DFT results

formula  symmetry  method  result
monoclinic TlCdB₅O₁₀  No. 14  hybrid DFT (HSE06)  calculated energy gap 2.96 eV
monoclinic Tc₃Si  No. 12  DFT-PBEsol  net spin moment 0.00 Bohr magnetons per atom
tetragonal Hf₂₆Ta₄W₂C₁₉N₁₃  No. 123  DFT (r2SCAN)  net spin moment 0.00 Bohr magnetons per atom
LiFeIr3Al  P3m1  DFT (r2SCAN)  cell volume per atom 12.9 Å³/atom